Simulation summary

[r2SCAN meta-GGA] Cs2MoO2S2 in C2/c: volume = 29.1 Å³ per atom
[Tersoff (force field)] ordered Ge0.2Si0.8 in I-4m2: volume = 20.5 Å³ per atom